Sc6YGaO12 (R-3) was studied in GGA-PBEsol, where its calculated smallest direct gap equals 4.470 eV.

Sn2Pb2Se2TeS (No. 8) (+1.6% axial strain in the [010] direction) was studied in r2SCAN0, where its calculated smallest direct gap equals 1.452 eV, its strain energy equals 1.223 meV per atom and its stress along the uniaxial loading direction (positive for tension) equals 0.813 GPa.

Within HISS, SnGeO4 (No. 113) is found to have a calculated smallest direct gap of 4.589 eV.

Within r2SCAN+D3(BJ)-ATM, GaAl2Ag3Sc3Li3 (No. 44) (under biaxial strain of -0.5% in the (001) plane) (remark: doubtful: the gap is so narrow that the bands may be crossed or inverted) is found to have a calculated smallest direct gap of 0.085 eV.